Simulation summary

MoZnInF₆ [P312], neutral missing fluorine atom (v(F)), 27 atoms/cell by hybrid DFT (HSE06) (remark: doubtful) → calculated widest gap near the Fermi level 1.690 eV
Sc₃MnC₃ [Cmcm], (001) surface plane, 7.0 Å slab by DFT (PBEsol) → density of states within about 0.2 eV of the Fermi level 0.583 states/eV per atom